Compound; Space group; Theory; Result
Cu2GaBSe4; I-4; r2SCAN; "ab-plane effective electron mass 0.15 m0; electron effective mass along the c axis 0.15 m0"
Cu2GdLaO2S2; P4mm, No. 99; r2SCAN; "density of states effective mass for electrons 0.55 m0; NC (300 K) 1e+19 per cm³; gap to the next-higher conduction band in the same spin channel 0.01 eV; mh 1.2 m0; effective hole mass for density of states calculations 2.5 m0; valence-band effective DOS at 300 K 1e+20 per cm³"